{"formula": "Nb4MoIr3", "sg": "I4/mmm", "xc": "DFT (PBEsol)", "lowest optical phonon frequency at Γ (imaginary shown as negative) [cm-1]": -95.82}
{"formula": "HgZn4S2Te3", "sg": "R3m", "xc": "PET-OMAD-S (machine-learned potential)", "lowest optical phonon frequency at Γ (imaginary shown as negative) [cm-1]": 19.59}
{"formula": "TlIrS2", "sg": "P63/mmc", "xc": "HISS", "lowest optical phonon frequency at Γ (imaginary shown as negative) [cm-1]": 24.82}
{"formula": "ZrGa6", "sg": "Fm-3m", "xc": "DFT-LDA", "lowest optical phonon frequency at Γ (imaginary shown as negative) [cm-1]": 21.89}
{"formula": "Rb3NaAg2Bi2", "sg": "Pm", "xc": "PET-OMat-S (machine-learned potential)", "lowest optical phonon frequency at Γ (imaginary shown as negative) [cm-1]": 34.63}
{"formula": "Hf4C3S", "sg": "Cmmm", "xc": "MACE-MPA-0 (machine-learned potential)", "lowest optical phonon frequency at Γ (imaginary shown as negative) [cm-1]": 78.24}
{"formula": "TiPtSi2", "sg": "Pmmm", "xc": "DFT (PBEsol)", "lowest optical phonon frequency at Γ (imaginary shown as negative) [cm-1]": 56.89}
{"formula": "Zr3NbMg2C2", "sg": "P3m1", "xc": "DFT (PBEsol)", "lowest optical phonon frequency at Γ (imaginary shown as negative) [cm-1]": 34.13}
{"formula": "Co4PdPt", "sg": "Cm", "xc": "MACE-MPA-0 (machine-learned potential)", "lowest optical phonon frequency at Γ (imaginary shown as negative) [cm-1]": 96.95}
{"formula": "Sr3Ca3As4Bi2", "sg": "P-62m", "xc": "PET-OMAD-S+D3(BJ) (machine-learned potential)", "lowest optical phonon frequency at Γ (imaginary shown as negative) [cm-1]": 52.88}
{"formula": "TiHfTaSe6", "sg": "P3m1", "xc": "rVV10", "lowest optical phonon frequency at Γ (imaginary shown as negative) [cm-1]": 19.46}
{"formula": "SnGe2SiTe8", "sg": "P-4", "xc": "MACE-MPA-0 (machine-learned potential)", "lowest optical phonon frequency at Γ (imaginary shown as negative) [cm-1]": 23.69}
{"formula": "Zr4TaC3N2", "sg": "R-3m", "xc": "PET-OMAD-S (machine-learned potential)", "lowest optical phonon frequency at Γ (imaginary shown as negative) [cm-1]": 93.48}
{"formula": "ZnTaNbSb3", "sg": "I212121", "xc": "PET-OMat-S (machine-learned potential)", "lowest optical phonon frequency at Γ (imaginary shown as negative) [cm-1]": 78.69}
{"formula": "Ir8Co", "sg": "I4/mmm", "xc": "DFT (PBEsol)", "lowest optical phonon frequency at Γ (imaginary shown as negative) [cm-1]": 118.6}
{"formula": "LiHfPtGa", "sg": "F-43m", "xc": "DFT (PBEsol)", "lowest optical phonon frequency at Γ (imaginary shown as negative) [cm-1]": 156.6, "average high-frequency dielectric constant": 16.57, "strong optical absorption onset E_onset at 10 μm⁻¹ [eV]": 2.077, "optical reflectivity at a wavelength of 589 nm [%]": 54.40, "refractive index at 589 nm": 6.559, "polarization-averaged long-wavelength refractive index": 4.070}